* Sn3TeSe5 (R3): HSE06+D3(BJ) computed electronic band gap 0.95 eV